P42/nmc-phase Hf0.5Zr0.5O2 whose cation sites are 6.25% Gd and whose O sites are 1.56% vacant, the vacancies compensating the dopant, in-plane lattice fixed to the polar phase's (001) plane at +2% biaxial strain, most stable orientation of this phase, one Hf15Zr15Gd2O63 special quasirandom structure / r2SCAN+rVV10 (remark: the tetragonal cell is distorted, and is tetragonal only on average) / average Bader charge per Gd atom 2.21 e / average Bader charge per Hf atom 2.71 e / average Bader charge per Zr atom 2.68 e / average Bader charge per O atom -1.35 e
P42/nmc-phase ZrO2 whose cation sites are 6.25% Gd and whose O sites are 1.56% vacant, the vacancies compensating the dopant, in-plane lattice fixed to the polar phase's (111) plane at 0% biaxial strain, most stable orientation of this phase, one Zr30Gd2O63 special quasirandom structure / r2SCAN+rVV10 / average Bader charge per Gd atom 2.22 e / average Bader charge per Zr atom 2.69 e / average Bader charge per O atom -1.35 e